Calculated properties

At the harmonic transition-state theory on r2SCAN+rVV10//rev-vdW-DF2 level, the reaction Cu(cyclo[CH2CH2CHCHCH2CHCHCH])* → Cu* + cyclo[CH2CH2CHCHCH2CHCHCH]* on Al/Cu-terminated θ-CuAl2(101) (remark: the same calculation in rev-vdW-DF2 missed its lab check on barriers; the saddle has no imaginary mode on a rigid slab; the surface itself rearranges) shows a decadic logarithm of the forward rate coefficient in s⁻¹ at 200 °C of 7.7, a decadic logarithm of the forward rate coefficient in s⁻¹ at 300 °C of 8.4, a decadic logarithm of the forward rate coefficient in s⁻¹ at 400 °C of 8.9 and a log10 of the site-normalized backward rate constant in s⁻¹ at unit coverages, 300 °C of 9.0.
According to HISS, Ga_i near the a-Al2O3/a-InGa3Zn2O8 interface (1.8 Å into the amorphous InGa3Zn2O8 from interface 1, bonded to 4 O at charge +3, bonded to 3 O + 1 Zn at charge +1, Fermi level at the VBM of amorphous InGa3Zn2O8, against α-Ga) (remark: one site in one model; not converged with the cell's size; a hybrid's energy for a metal is a doubtful reference; not checked against measurements) has an E_f (q = +2) of -6.13 eV.
At the harmonic transition-state theory on r2SCAN+rVV10//rev-vdW-DF2 level, the reaction Rh(CH2CHCHCH2)(Cp)* + O* → Rh(Cp)* + CH2CHCH(CH2)O* on Rh(100) (remark: the same calculation in rev-vdW-DF2 missed its lab check on barriers; an adsorbate's ring lies on the surface, and has nearly left its metal; the saddle is only one stage's, and another may be higher; a lower path, on which other bonds change too, may exist; DFT didn't follow the whole path) shows a log₁₀(k_1/s⁻¹), forward step, per site with θ = 1 for each adsorbed reactant, T = 200 °C of -17.7, a log₁₀(k_1/s⁻¹), forward step, per site with θ = 1 for each adsorbed reactant, T = 300 °C of -12.7 and a log₁₀(k_1/s⁻¹), forward step, per site with θ = 1 for each adsorbed reactant, T = 400 °C of -9.1.
At the LAK on r2SCAN geometries level, an O atom (neighbours Ga at 1.85 Å (which has 4 O), Zn at 1.93 Å (4 O), Zn at 1.98 Å (4 O); 2.48 Å from the defect) at an O vacancy holding one H (charge -1; as H on metal; the missing O was bonded to 2 In and 1 Ga; nearest metals In at 1.9 Å, Ga at 1.9 Å, In at 2.4 Å, Zn at 2.6 Å and Zn at 3.3 Å) in amorphous In-Ga-Zn-O (In:Ga:Zn = 2:1:3) (remark: such values missed their lab check; a learned potential made the glass; it may ionize in a larger cell; metals trap two of the electrons, and in HSE06 such forms are almost never as stable as charge +1) shows a ¹⁷O C_Q of 4.57 MHz and a η_Q of 0.73.
According to LDA, polar orthorhombic (Pca21) HfO2 with Sr on 6.25% of the cation sites and Ta on 12.5% of the cation sites (stress-free, one quasi-random Hf26Ta4Sr2O64 cell, single domain, axis 1 the long one and 3 along the polarization as counted from fluorite) (remark: not checked against measurements) has a stiffness matrix element C44 of 86 GPa, a stiffness matrix element C55 of 86 GPa and a stiffness matrix element C66 of 123 GPa.
According to PBEsol, a periodically ordered alloy containing 1 Mo_Ru per 16 Ru lattice sites in Ru (space group P63/mmc) (Ru15Mo (P-6m2), uncharged cell, stretched in the [0001] direction with all other strains free to relax) has a σ_true (tension, ε = 11.2%) of 45.9 GPa and a σ_true (tension, ε = 12.5%) of 44.6 GPa.
At the r2SCAN+rVV10 level, trifluoroacetylacetone (enol) adsorbed on Si(111), with one H on each top Si atom (associative (non-dissociative) adsorption at 0.87 nm⁻²) (remark: at best metastable, as a reacted form is lower in r2SCAN+rVV10) shows a shortest nonbonded distance from C of the adsorbed species to H of the substrate surface of 2.79 Å.
At the r2SCAN+rVV10//rev-vdW-DF2 level, the decomposition of TaBr5* to TaBr4* + Br* over aluminum-terminated Al3Ta(110) with preadsorbed hydrogen (17.2 atoms/nm²) (lateral cell area: 1.4 nm²) (remark: the same calculation in rev-vdW-DF2 missed its lab check on clean surfaces' barriers; the saddle has no imaginary mode on a rigid slab; the surface itself rearranges; the layer rearranges into a higher form than its reference, and a lower one may exist; the search may have missed a lower arrangement of the layer; may include a further rebuilding of the surface; the saddle is mainly another motion than the bond's breaking; it binds differently on the clean surface) shows a change in transition-state energy from the clean surface, with both energies relative to the gas of 1.07 eV.
At the r2SCAN+rVV10//rev-vdW-DF2 level, MoCl3 adsorbed on Si-terminated Mo3Si(110) precovered with 17.7 Si per nm² (1.35 nm² cell) (remark: the same calculation in rev-vdW-DF2 missed its lab check on clean surfaces; the surface itself rearranges; an adsorbed state may be short-lived; the search may have missed a lower arrangement of the layer) shows an energy of adsorption (negative = exothermic) of -3.64 eV and a ΔE_ads relative to the clean surface (positive = weaker adsorption) of 0.24 eV.
At the r2SCAN+rVV10 level, the etch step (*O)2SiF2 + HF(g) + HF(g) → (*O)SiF3 + *OH + HF(g) (HF breaking the Si-O back bond, with a second HF as the proton's relay; once the site has reacted with 2 HF) on clean α-quartz SiO2(0001) with siloxane-bridge termination (1.44 nm² slab model) (remark: charges from the smooth valence density) shows a Bader effective charge of the reacting Si atom at the reaction's saddle point of 3.29 e and a Bader effective charge of the reacting O atom at the reaction's saddle point of -1.56 e.
At the r2SCAN on r2SCAN+rVV10 geometries level, a surface Hf atom (bonded to 4 O and 2 H; 0.9 Å below the adsorbate-free surface's top heavy atom) beside reacted SiH3(NiPr2) (split into C6H16NSi (on Hf and O) and H (on Hf)) on bare monoclinic HfO2(001) (coverage 0.95 per nm²) (remark: the surface is metastable, as it has a lower form; other products may be lower) shows a net Bader charge of the hafnium atom in the ground state of 2.46 e and a final-state partial charge on Hf from Bader analysis, including the charge of the core hole of 2.54 e.
At the DD-r2SCAN + one-dimensional multiphonon theory with HSE06 coupling level, the Pt_{In} defect in zinc-blende InP (spin state with total moment 3 μB for defect charge 0 and 2 μB for defect charge -1) (remark: the spin is unsure; from an extrapolated curve; such values missed their lab check badly, and real capture can be far faster) shows an electron-capture cross section of the 0 charge state at room temperature, direct multiphonon process of 3.6e-20 cm².
According to r2SCAN+rVV10, the reaction W-O + HBr → W-Br + H-O of one molecule with one W-O bond in WO3 with an amorphous structure (scission of a representative 1.91 Å bond, with 5 O around the attacked tungsten and 2 W subtending 108° at the leaving oxygen) (remark: a learned potential made the glass; its cells are open ones, with large voids) has a ZPE(pre-reaction complex) − ZPE(free molecule) − ZPE(empty glass) of 0.03 eV.
At the RPBE//r2SCAN+rVV10 level, the reaction ZrBr3* + F* + HBr(g) → ZrBr4* + HF(g) at a top Zr atom (originally bonded to 6 F) on ZrF4(-111) in the β phase (A = 1.80 nm² per surface cell) (remark: not checked against measurements; a state may be metastable) shows a reaction energy of the ligand's uptake of 1.41 eV.
At the HSE06 on r2SCAN geometries level, an O atom (bonded to 3 In; to 3 In and 1 Ga without the defect; 3.03 Å from the defect) at an O vacancy with one H 3.2 Å away (charge -1; as H on metal; the missing O was bonded to 2 In, 1 Ga and 1 Zn; the metals nearest to the vacant site are Ga at 1.5 Å, In at 1.9 Å, In at 2.1 Å, Ga at 3.7 Å and In at 3.8 Å) in amorphous In-Ga-Zn-O (In:Ga:Zn = 4:1:1) (remark: such values missed their lab check; a learned potential made the glass; it may ionize in a larger cell; metals trap two of the electrons, and in HSE06 such forms are almost never as stable as charge +1; includes a lasting rearrangement of the glass) shows a ¹⁷O C_Q of -5.52 MHz.
According to r2SCAN on r2SCAN+rVV10 geometries, an N atom (in C8H19N2Si; bonded to C and Si, and to Si of the surface; N-C 1.53 Å, N-Si 1.84 Å, N-surface Si 1.77 Å) of reacted SiH2(NHtBu)2 (split into C8H19N2Si (on N and Si), H (on Si) and 2 × H (on N)) on bare β-Si3N4 (0001) surface (at a coverage of 0.67/nm²) (remark: the surface is metastable, as it has a lower form; other products may be lower) has a net Bader charge of the nitrogen atom in the ground state of -1.84 e, a final-state partial charge on N from Bader analysis, including the charge of the core hole of -1.49 e and a ΔN_Bader of the adsorbate (core-hole state minus ground state, overestimates charge transfer) of 0.28.
According to PBEsol on r2SCAN geometries, vacancy-mediated In diffusion in TaSi2 (space group P6222) (substituting for Si, as a complex with a vacant Si site) (remark: the same calculation in r2SCAN missed its lab check) has an activation energy of diffusion at a fixed vacancy concentration of 0.74 eV.
At the RPBE on r2SCAN geometries level, an Si atom inserted into amorphous Ni60Nb40 (largest-void insertion with ionic relaxation, mean of the per-site values) (remark: the same calculation in r2SCAN missed its lab check; a learned potential made the glass; single hops understate the barrier to diffusion) shows an E_m of the easiest single hop of 1.27 eV.
At the HISS level, an O vacancy with added H near the interface of monoclinic HfO2(001) on amorphous SiO2 (5.9 Å into the monoclinic HfO2 from interface 1) (remark: one site in one model; the passivant doesn't stay bonded at the defect; its depth differs with its charge; not checked against measurements) shows an E_b(H) at constant q = +2 (vs. free H atom, E_b > 0 means bound) of 1.29 eV and a binding energy (positive if bound) relative to a free H atom (Fermi level at the VBM of monoclinic HfO2) of 5.32 eV.
At the vdW-DF2 level, N2H4 adsorbed on bare Ti(0001) (coverage 0.84 per nm², reacted: split into 2 × NH2 (on Ti), 1 N-N bond opened) (remark: the same calculation in r2SCAN+rVV10 missed its lab check; other products may be lower) shows an adsorption energy of the reacted state relative to the gas-phase molecule (negative if exothermic) of -5.08 eV.
According to HSE06 ΔSCF on r2SCAN+rVV10 geometries, a surface Zr atom (bonded to 6 O, and to O of the adsorbate; 1.6 Å below the adsorbate-free surface's top heavy atom) beside intact adsorbed CF3COOH on monoclinic ZrO2(-111) hydroxylated to 4.5 bridged OH groups/nm² (at a coverage of 0.75/nm²) (remark: its lab check passed, but had no case like this; its calibration, in a metal, may not carry over; at best metastable, as a reacted form is lower; a bond of the surface opens; less sure for a transition metal in a compound) has a binding energy E_b of the zirconium 3d5/2 level with respect to the vacuum level of the surface without adsorbates (calibrated to one measured line) of 186.37 eV.
According to PBEsol, ZnO (space group P63mc) (B4 structure, stretched in the [2-1-10] direction, other stresses relaxed to a constant 2 GPa hydrostatic tension, stress and strain as increments from the hydrostatic state) has a σ_true (tension, ε = 1%) of 1.19 GPa, a σ_true (tension, ε = 2.5%) of 2.94 GPa, a σ_true (tension, ε = 5%) of 5.86 GPa, a σ_true (tension, ε = 7.5%) of 8.61 GPa, a σ_true (tension, ε = 10%) of 11.3 GPa and a σ_true (tension, ε = 12.5%) of 13.7 GPa.
According to r2SCAN, CdTe (space group F-43m) (one-dimensional strain normal to (111), laterally clamped) has a ρv² of the slowest elastic wave at 12% elongation of 7.1 GPa.
According to r2SCAN+rVV10, the reaction Si-N + HBr → Si-Br + H-N of one molecule with one Si-N bond in amorphous Si4O5N2 (at one 1.75 Å bond picked for a low product, with the attacked Si bonded to 2 O and 2 N, and the leaving N to 3 Si at angles of 88° and 137° to the bond, in the product) (remark: a learned potential made the glass) has a leaving-group distance d(Si–N_lg) at the attacked Si of 3.16 Å, a Si(attacked)–Br(molecule) distance of 2.21 Å, a Br(molecule)–H(transferred) distance of 5.34 Å and a distance between the leaving N and the transferred H of 1.02 Å.
At the ωB97X-D3(BJ) level, the gas-phase oxidative addition Rh(acac) + HF → RhH(acac)F (acac: acetylacetonate) (remark: a ground state's spin is unsure) shows a ΔS_rxn at 298 K and 1 bar of -149.6 J/(mol K) and a vibrational zero-point term in Δ_rH of 6.1 kJ/mol.
At the optB88-vdW//rev-vdW-DF2 level, O loss from WO2Cl2* to give WOCl2* and O* on the Si-terminated (112) facet of tetragonal-phase WSi2 already carrying 18.5 W adatoms per nm² (lateral cell area: 1.24 nm²) (remark: the same calculation in rev-vdW-DF2 missed its lab check on clean surfaces' barriers; the barrier may be too high, as the path starts above the reactants' lowest state; the surface itself rearranges; the layer is metastable; only an estimate, as no saddle converged; the clean surface's value is doubtful; further bonds break past the saddle) shows a change in transition-state energy from the clean surface, with both energies relative to the gas of -4.64 eV.
At the optB86b-vdW on r2SCAN geometries level, Os migration by the vacancy mechanism in NbAl3 (space group I4/mmm) (on Al's site, paired with a vacancy of Al) (remark: not checked against measurements) shows a vacancy–solute binding energy, positive for attraction of 0.12 eV.
According to r2SCAN+rVV10, the 8-formula-unit SrHfO3 perovskite supercell with 1 Ce substituted for Hf (P-1, stress-free) (remark: not checked against measurements) has a CN_eff(Hf) of 6, a maximum Hf displacement from the ideal position of 0.00 Å, a ⟨Ce–X⟩ bond length of 2.205 Å, a shortest nearest-neighbour bond length at Ce sites of 2.204 Å, a CN_eff(Ce) of 6 and a maximum Ce displacement from the ideal position of 0.00 Å.
At the rev-vdW-DF2 level, the band of the C-H stretch of CH3 bonded to O (the highest in wavenumber of 3 such; one mode per cell) at the reacting site before the step OMe* + H* → MeOH (earlier: MeOH dissociates at a bond to H) on clean Ir(111) (A_cell = 1.0 nm²) (remark: not checked against measurements) shows an infrared band strength per cell for out-of-plane polarisation of 16 km/mol.
At the HSE06 on r2SCAN geometries level, an O atom (bonded to 3 In and 1 Ga; to 3 In without the defect; 2.47 Å from the defect) at an O vacancy with one H 2.6 Å away (charge -1; as H on metal; the missing O was bonded to 3 In; the metals nearest to the vacant site are In at 1.6 Å, In at 2.2 Å, In at 2.5 Å, In at 2.8 Å and Ga at 3.0 Å) in amorphous In-Ga oxide (In:Ga = 3:1) (remark: such values missed their lab check; a learned potential made the glass; it may ionize in a larger cell; metals trap two of the electrons, and in HSE06 such forms are almost never as stable as charge +1) shows a ¹⁷O C_Q of 2.48 MHz.
At the rev-vdW-DF2 level, a single gold atom adsorbed on a suspended WSi2N4 monolayer (remark: not checked against measurements) shows a binding energy of the free neutral atom to the sheet (positive if bound) of 0.43 eV.
According to r2SCAN, heavily doped SiGe (F-43m) with 1.56% substitution of Si by S ([S] = 3.7×10²⁰ cm⁻³) (ordered alloy host, periodically repeated neutral impurities of -43m point symmetry, r2SCAN lattice of the dopant-free host, spin-orbit coupling not included) (remark: not checked against measurements; another form is close in energy, and other methods may prefer it; its carriers are neither clearly free nor bound) has a ΔE_VBM (doped minus undoped, host cores aligned) of -0.047 eV, an unfolded spectral weight of the valence band maximum of 97 % and a S character at the top of the valence band of 0.8 %.